DFT results

When a Br substitutional on S (Br_S) in Ge1 Ni5 S2 (space group I4/mmm, #139) (site fraction 1/8) is calculated with optPBE-vdW (remark: doubtful), the total magnetic moment per cell is 0.002 μB.
We ran PBEsol on a Sr substitutional on Cs (Sr_Cs) in Cs2PtF6 (cesium hexafluoroplatinate(IV)) (space group P-3m1, #164) (doped with 16.7% strontium) and found that its total magnetic moment per cell is 0.999 μB and its largest local spin magnetic moment μ_spin is 0.205 μB.
When a Li substitutional on Zn (Li_Zn) (site 1 of 3) in Mg1 S1 Se1 Zn1 (space group Cm, #8) (site fraction 1/9) is calculated with r2SCAN0 (remark: doubtful), the total magnetic moment per cell is 1 μB.
When a neutral Al-on-P antisite defect (Al_P) (site 3 of 7) in Al1 Ga1 In5 P7 (space group R3m, #160) (42-atom host supercell) is calculated with HSE06 (remark: doubtful), the total magnetic moment per cell is 0.500 μB and the largest local spin magnetic moment μ_spin is 0.044 μB.
We ran r2SCAN0 on a Nb substitutional on Ge (Nb_Ge) in orthorhombic germanium selenide (doped with 12.5% niobium) (remark: doubtful: the moment doesn't fit the electron count, so bands are partly filled on this k-mesh) and found that its total magnetic moment per cell is 1.222 μB and its largest local spin magnetic moment μ_spin is 0.988 μB.
We ran r²SCAN on a Se substitutional on Li (Se_Li) in antifluorite lithium oxide (site fraction 1/16) and found that its total magnetic moment per cell is 1 μB and its largest local spin magnetic moment μ_spin is 0.258 μB.
When a Hf substitutional on W (Hf_W) in hexagonal tungsten trioxide (space group P6/mmm, #191) (doped with 16.7% hafnium) is calculated with r²SCAN, the total magnetic moment per cell is 2 μB and the largest local spin magnetic moment μ_spin is 0.159 μB.
When a Fe substitutional on Ge (Fe_Ge) in As2 Ge1 Te4 (space group R-3m, #166) (site fraction 1/4) is calculated with r²SCAN, the total magnetic moment per cell is 4 μB and the largest local spin magnetic moment μ_spin is 3.307 μB.